Computed values

With r²SCAN+rVV10, we obtain for polar orthorhombic (Pca21) Hf₀.₅Zr₀.₅O₂ with Y on 12.5% of the cation sites and F on 6.25% of the anion sites (stress-free, single Hf₁₄Zr₁₄Y₄O₆₀F₄ special quasirandom structure, collective polarization reversal through the nonpolar tetragonal intermediate) (remark: not checked against measurements; the tetragonal structure is distorted) a switching barrier of 43.4 meV per formula unit, an energy of the reversed state relative to the start, with the dopants left in place of 2.9 meV per formula unit and a spontaneous polarization (half the charge switched along c) of 46.8 μC/cm².
Calculations on an ordered monolayer of the phosphonic acid C10H6F17O3P (R-PO(OH)2 → RPO3H* + ½ H2, R = 1H,1H,2H,2H-perfluorodecyl) on bare Ni(111) (2.4 molecules per nm², 1 per cell) with rev-vdW-DF2 (remark: this kind of calculation missed its lab check; such tilts were far too large) yield a tilt of the tails from the surface normal of 57 degrees.
Calculations on the reaction Se-Se + CH3OH → Se-OCH3 + H-Se of one molecule with one Se-Se bond in amorphous GeSe2 (at one 2.35 Å bond picked as typical, with the attacked Se bonded to 1 Se and 1 Ge, and the leaving Se to 1 Se and 1 Ge at an angle of 100° to the bond) with r²SCAN+rVV10 (remark: a learned potential made the glass; the highest of 2 saddles) yield a zero-point correction to the transition-state energy (relative to the free gas and the empty glass) of -0.12 eV.
With TASK, we obtain for a Si dangling bond (backed by three Si, a model of the Pb1 centre) with added S near the interface of Si₄O₅N₂ on (001) silicon (1.1 Å on the silicon side of interface no. 2) (remark: one site in one model; a lower structure may be missing; the passivant also bonds to other atoms; the same calculation in HSE06 missed its lab check) a transition level above valence band of Si (+1/0) of 0.33 eV and a transition level above valence band of Si (0/-1) of 0.71 eV.
With DFT-PBEsol, we obtain for a pair made of F at the S position and N at the S position in 2H-MoS₂ (#194) (2H polytype, at the measured lattice, charge 0, C3v symmetry, local vibrational mode: the 2nd highest of 3, 2-fold degenerate) a harmonic wavenumber of 608 cm-1.
Calculations on a surface Ti atom (bonded to 8 Si, and to O of the adsorbate; 0.2 Å above the adsorbate-free surface's top heavy atom) beside intact adsorbed MoOCl4 on bare C54-phase TiSi₂(001) (adsorbate coverage of 0.64 per nm²) with r²SCAN on r²SCAN+rVV10 geometries (remark: the thin slab distorts; the surface is metastable, as it has a lower form; partly dissociated, with a bond stretched by over 18%; at best metastable, as a reacted form is lower) yield a Bader charge of Ti (ground state) of 1.53 e, a Bader charge of Ti (with the core hole, counting its charge) of 1.14 e, a local spin moment of Ti (ground state) of 0.00 μB and a local spin moment of Ti (with the core hole) of 1.27 μB.
With hybrid DFT (HSE06), we obtain for P at the Si position in zircon-type ZrSiO₄ (charge 0, spin 1/2, about Cs symmetry, nucleus: O with 1 Si at 1.61 Å and 2 Zr at 2.19 Å, 2.19 Å from the atom with the most spin) (remark: this charge is never the stable one; the sign means little, as η is near 1) a quadrupole coupling eQVzz/h of ¹⁷O of -2.73 MHz and a field-gradient asymmetry η of 0.97.
With PBE0-D3(BJ)/SMD//B3LYP-D4, we obtain for the aqueous cleavage of the Si-B bond of SiH2(OH)-BH3⁻ (a cluster model of boron-doped silicon) by acid hydrolysis with H3O⁺ (3 further explicit waters, etchant at 1 mol/L, direct path with no adduct) (remark: this method missed its lab check; probably too high, as the hydronium must stay beside the bond) a Gibbs energy of the reactant complex relative to the separated reactants (25 °C) of 11.6 kJ/mol, a Gibbs energy of the first transition state relative to the separated reactants (H transfer, 25 °C) of 63.2 kJ/mol, a Gibbs energy of the intermediate relative to the separated reactants (with the bond whole, 25 °C) of 3.1 kJ/mol, a Gibbs energy of the second transition state relative to the separated reactants (Si-O forms and Si-B breaks, 25 °C) of 20.4 kJ/mol and a Gibbs energy of the product complex relative to the separated reactants (25 °C) of -56.0 kJ/mol.
Calculations on the band of the C-C stretch of CH bonded to two C and Hf (mixed with the bend of CH bonded to two C and Hf; the 2nd highest in wavenumber of 3 such; 5 modes per cell) at the reacting site after the step Si-H* + Hf(MeCp)2Me(OMe) → Si-Hf(MeCp)2(OMe)* + CH4 on Si(100)-(2×1) with the dangling bond of each dimer atom saturated by H (in-plane cell area of 1.2 nm²) with DFT-PBEsol (remark: the product may have lower forms) yield a harmonic wavenumber (intensity-weighted mean) of 1380 cm-1.
With rev-vdW-DF2, we obtain for In adsorbed on free-standing monolayer 1T-PtS₂ a most stable charge with Fermi level in mid gap of 1 e.
Calculations on an O atom (neighbours Ga at 1.88 Å (which has 4 O), In at 2.10 Å (5 O), In at 2.14 Å (5 O); 3.61 Å from the defect) at an O vacancy holding one H (charge -1; as H on metal; the missing O was bonded to 2 In, 1 Ga and 1 Zn; nearest metals In at 1.7 Å, Ga at 2.0 Å, In at 2.4 Å, Zn at 2.7 Å and Zn at 3.4 Å) in amorphous InGaZnO4 of low density (4.75 g/cm³) with DFT (r2SCAN) (remark: not checked against measurements; a learned potential made the glass; it may ionize in a larger cell; metals trap two of the electrons, and in HSE06 such forms are almost never as stable as charge +1; without the cell's charged background, about 0.2 eV higher per unit of positive charge; with the core hole its sign may differ) yield an initial-state O 1s binding-energy shift (relative to its element's mean in the defect-free film) of -0.15 eV and an initial-state O 1s binding-energy shift (relative to the same atom without the defect) of -0.47 eV.
Calculations on H₃PO₄-mediated Si–N bond cleavage in the SiF₃-NHSi(OH)₃ cluster model of SiN_x in water (associative alternative to the lowest reaction path identified, at 1 M etchant with 3 more explicit waters) with LC-ωPBE-D3(BJ)/SMD//B3LYP-D4 (remark: this method missed its lab check; rough, as a constrained structure stands in for a saddle; the vibrations don't confirm a saddle; ωB97M-V's Si-N barriers are far below those from measured etch rates) yield a Gibbs energy barrier at 25 °C (largest rise from the reactants or any minimum reached first) of 52.9 kJ/mol.
With HSE06-D3(BJ)//r²SCAN+rVV10, we obtain for the reaction Zr* + NMe3(g) → Zr(NMe3)* at a top Zr atom (originally bonded to 6 F) on (100) crystal plane of beta-phase ZrF₄, as a surface (surface area of 1.54 nm² per cell) (remark: not checked against measurements) a reaction energy of the ligand's uptake of -1.63 eV.
Calculations on a Ga dangling bond (backed by three N) near the interface of HfO2 on GaN(0001) (0.7 Å into the GaN from interface 1, the Ga face, (0001), of GaN against HfO2, total charge 0, reaction: Ga-H + H2O → Ga-OH + H2) with r²SCAN+rVV10 (remark: one path at one site in one model; not checked against measurements) yield a forward barrier of 1.28 eV, a reverse barrier of 1.26 eV and a reaction energy (final less initial state) of 0.02 eV.
Calculations on the reaction cyclo[C(CH2CH3)CH2CH2CHCH]* → EtCpH* + H* on Al-terminated NiAl(100) (EtCpH: 1-ethylcyclopentadiene) with harmonic transition-state theory on RPBE//rev-vdW-DF2 (remark: the barrier may be too low, as DFT didn't follow the whole path) yield a log10 of the forward rate constant in s⁻¹ (200 °C) of 4.9, a log10 of the forward rate constant in s⁻¹ (300 °C) of 6.4, a log10 of the forward rate constant in s⁻¹ (400 °C) of 7.5 and a log10 of the backward rate constant in s⁻¹ (300 °C, per site at unit coverages) of 1.8.
With rev-vdW-DF2, we obtain for the dissociation of adsorbed SiCl₃N(CH₃)₂ to adsorbed N(CH₃)₂ and SiCl₃ on Si-terminated HfSi(210) (lattice constants b < c < a) (remark: not checked against measurements) a reaction energy (each species adsorbed separately) of -1.27 eV.
Calculations on a pair made of F at the O position and W at the Hf position in ordered Hf₀.₅Zr₀.₅O₂ (#7) (polar orthorhombic phase, Hf and Zr in alternate (001) planes, charge 0, spin 3/2, on the O site with 2 Hf and 1 Zr at a mean 2.11 Å, about C1 symmetry, nucleus: F with 1 W at 2.20 Å, 1 Zr at 2.28 Å, 1 Hf at 2.32 Å and 1 O at 2.52 Å, part of the defect, 2.2 Å from the atom with the most spin) with hybrid DFT (HSE06) (remark: in a test radical the isotropic part was over 25% off the all-electron value) yield a principal ¹⁹F hyperfine value (smallest in size) of -5.04 MHz, a principal ¹⁹F hyperfine value (middle in size) of 11.7 MHz, a principal ¹⁹F hyperfine value (largest in size) of 29.2 MHz and a core-polarization part of the isotropic ¹⁹F hyperfine coupling of -5.33 MHz.
Calculations on adsorbed SiH₂Cl₂ on the Ni-terminated δ-phase Ni₂Si(100) slab (lattice parameters b < a < c) with a preadsorbed CO coverage of 5.7 nm⁻² (in-plane cell area 1.05 nm²) with RPBE//rev-vdW-DF2 (remark: the same calculation in rev-vdW-DF2 missed its lab check on clean surfaces; the layer rearranges into a higher form than its reference, and a lower one may exist; an adsorbed state may be short-lived) yield an adsorption energy (negative if bound) of -0.10 eV.
Calculations on the reaction Ir(CH2CHCH2)3* → Ir(CH2CHCH2)2* + CH2CHCH2* on Ir(111) precovered with 3.1 CH2CHCH2 per nm² (1.61 nm² cell) with rev-vdW-DF2 (remark: this method missed its lab check on clean surfaces' barriers) yield an activation barrier from the adsorbed reactant of 0.49 eV.
Calculations on Ag (#225) (under (110)[001] shear, all other stress components relaxed) with DFT-PBEsol yield a true shear stress (at 1.4% shear strain) of 0.72 GPa, a true shear stress (at 3.5% shear strain) of 1.80 GPa, a true shear stress (at 7% shear strain) of 3.57 GPa, a true shear stress (at 10.5% shear strain) of 5.14 GPa and a true shear stress (at 14% shear strain) of 6.45 GPa.
With r²SCAN with a full core hole, we obtain for an O atom (neighbours Ga at 1.89 Å (which has 5 O), Ga at 1.90 Å (4 O), Zn at 1.95 Å (4 O), Zn at 2.32 Å (5 O)) in amorphous In-Ga-Zn-O (In:Ga:Zn = 1:3:2) (defect-free, melt-quenched sample 6, broadened by 1 eV, energy scale aligned to the experimental peak of ZnO) (remark: not checked against measurements; a learned potential made the glass) a peak cross-section of the O K-edge absorption (the only peak) of 1.21 Mb.
With LC-ωPBE-D3(BJ)/SMD//B3LYP-D4, we obtain for the aqueous cleavage of the Si-O bond of SiF3-OAl(OH)3⁻ (a cluster model of a silicate of Al) by acid hydrolysis with H3O⁺ (microsolvated by 3 extra waters, 1 mol/L etchant, associative route) (remark: this method missed its lab check; includes the metal's uptake of water; the metal may hold too few waters; forms with a further bridge, which can be much lower, were left out) a Gibbs energy of the reactant complex relative to the separated reactants (25 °C) of -14.1 kJ/mol, a Gibbs energy of the first transition state relative to the separated reactants (Si-O forms and H transfer, 25 °C) of 16.0 kJ/mol, a Gibbs energy of the first intermediate relative to the separated reactants (adduct, 25 °C) of -6.9 kJ/mol, a Gibbs energy of the second transition state relative to the separated reactants (H transfer, 25 °C) of 13.8 kJ/mol, a Gibbs energy of the second intermediate relative to the separated reactants (adduct, 25 °C) of 2.4 kJ/mol and a Gibbs energy of the third transition state relative to the separated reactants (Si-O breaks, 25 °C) of 32.1 kJ/mol.
Calculations on an O atom (bonded to 4 Zn; 3.15 Å from the defect) at an O vacancy holding two H (charge +2; as one H on metal and a hydroxyl; the missing O was bonded to 4 Zn; nearest metals Zn at 1.9 Å, Zn at 2.0 Å, Zn at 2.4 Å, Zn at 2.7 Å and Zn at 3.5 Å) in amorphous gallium-zinc oxide (1:5 Ga:Zn) with LAK on r²SCAN geometries (remark: such values missed their lab check; a learned potential made the glass) yield a quadrupole coupling C_Q of ¹⁷O of -2.44 MHz.
With transition-state theory on RPBE with r²SCAN+rVV10's prefactor, we obtain for a single Ag adatom on Cu(110) under 3% of biaxial compression (remark: not checked against measurements) a rate per path of hopping in the second easiest direction (25 °C) of 32 s⁻¹, a rate per path of hopping in the second easiest direction (100 °C) of 5100 s⁻¹, a rate per path of hopping in the second easiest direction (250 °C) of 1.6e+06 s⁻¹ and a rate per path of hopping in the second easiest direction (400 °C) of 4.1e+07 s⁻¹.